First-principles data

| Compound | Case | Theory | Remark | Result |
|---|---|---|---|---|
| α-cristobalite SiO2(101) with 4.9 single silanols per nm² | reaction O-SiH2(NEt2)* + O → O-SiH(NEt2)* + OH (hydrogen abstraction by a radical; following O-H* + SiH2(NEt2)2 → O-SiH2(NEt2)* + HNEt2; the grafted Si is bonded to one O of the surface), 1.63 nm² cell | r²SCAN+rVV10 | not checked against measurements | reactant adsorption energy (negative if bound) -0.20 eV; E_rxn (separated products vs. separated reactants) -0.58 eV |
| silicon (100)-(2×1) with a single hydrogen on each dimer atom | etch step (*Ge)2(*SiH)SiF + HF(g) → (*Ge)(*SiH)SiF2 + *GeH (HF breaking the Si-Ge back bond; Ge in place of two of the site's Si neighbours), 1.18 nm² supercell | HSE06-D3(BJ)//r²SCAN+rVV10 | not checked against measurements | reactant adsorption energy before reaction (negative means binding) -0.32 eV; reaction energy ΔEr from the isolated reactants to the product -0.53 eV |